DFT results

1. B₄N₃P in Amm2: v2-sregTM mean electron mass 0.34 electron masses
2. LaBiS in P4/nmm, (001) in-plane biaxial strain of -2.4%, no out-of-plane cell relaxation: GGA-PBEsol energy relative to the unstrained cell 21.99 meV/atom, mean in-plane stress, positive in tension -5.620 GPa
3. Fr₂PdH₄ in I4/mmm: r2SCAN meta-GGA volume 26 Å³ per atom
4. Ir₇Cd in Fm-3m: SevenNet-0 (machine-learned potential) volume 15 Å³ per atom
5. C8H10 in Pbca: HSE06+D3 computed band gap 7.0 eV
6. SrZn₅ in F-43m, in the SrAg₅ lattice: HSE06 hybrid DFT computed band gap 0.0 eV
7. IrCo₅ in P-62m: r2SCAN+rVV10 density of states within about 0.2 eV of the Fermi level 0.742 states/eV per atom, spin polarisation near the Fermi level -64.35 %, largest spin moment on one atom 1.921 μB
8. Ti₄ReCo in Cmmm: HSE06 hybrid DFT energy of formation -0.2 eV per atom
9. Zr₂Ti₂Ag in Cmmm: LDA (VWN) density of states within about 0.2 eV of the Fermi level 1.161 states/eV per atom
10. Ti₃Cu₂Al in P4/mmm: r2SCAN+rVV10 density of states within about 0.2 eV of the Fermi level 0.980 states/eV per atom
11. Cd6S5Te in R3, at 6 GPa: HSE06 hybrid DFT change in volume -8.686 %
12. Ba2GeSe4 in P21/m, +2% biaxial strain in the (100) plane: PET-OMAD-S (machine-learned potential) energy relative to the unstrained cell 2.814 meV/atom, mean in-plane stress, positive in tension 0.728 GPa
13. Au₂PbSb in P4/mmm, in the Au₂SnSb lattice: GGA-PBEsol density of states within about 0.2 eV of the Fermi level 0.426 states/eV per atom, mean Fermi velocity 11.49 10⁵ m/s
14. UAsTe in P4/nmm: HSE06 hybrid DFT (remark: doubtful: it includes the strain energy of another functional's geometry) energy of formation -1.2 eV per atom
15. In₄Al₃P₆Sb in R3m: r2SCAN+rVV10 energy of formation -0.4 eV per atom
16. Ga₂Al₄N₃As₃ in P3m1: GGA-PBEsol volume 16 Å³ per atom